OH-terminated amorphous HfO2 (6.7 OH nm⁻²), reaction Hf(NO3)4 → Hf(NO3)3* + NO3* at a full inhibitor layer of acetic acid (bound by AcOH + OH* → C2H3O2* + H2O; 6.7 per nm²), 1.19 nm² cell, gas at 10 Pa by transition-state theory on ωB97M-V//r2SCAN+rVV10 (remark: not checked against measurements; a higher saddle may lie on the way; a surface atom is drawn up, over an unknown barrier; no saddle was found; one patch of a glass that a learned potential made; the products lie above the transition state; with estimated vibrations) → log10 of the forward rate per site in s⁻¹ at 250 °C, ignoring the reverse reaction -8.6